optB88-vdW run on Nb5P6 [No. 193] finished: electronic DOS in a window of about ±0.4 eV centered on the Fermi energy = 0.458 states/eV per atom
GFN1-xTB (tight binding) run on Mo3NbS8 [No. 44], +1% biaxial strain parallel to (001) finished: electronic DOS in a window of about ±0.4 eV centered on the Fermi energy = 0.329 states/eV per atom
DFT (r2SCAN) run on Al4Cu3Ni5 [No. 156] finished: electronic DOS in a window of about ±0.4 eV centered on the Fermi energy = 0.472 states/eV per atom
DFT-PBEsol run on Co6TiGe6 [No. 191] finished: electronic DOS in a window of about ±0.4 eV centered on the Fermi energy = 0.850 states/eV per atom, largest on-site spin moment = 0.000 μ_B